r2SCAN+rVV10 gives a 3-atom In cluster on Pt(111) (lowest flat-lying form) (remark: the program warned about an electronic state) a shortest intracluster In–In distance of 3.44 angstrom, a nearest-neighbor distance to a surface Pt atom of 2.69 angstrom, a net atomic charge summed over the cluster, Bader method of 1.72 e, a Hirshfeld-partitioned net spin moment on the supported cluster of 0.0 μ_B and a metal–support adhesion energy of the whole cluster, with the free cluster held in its adsorbed shape (positive if bound) of 9.96 eV.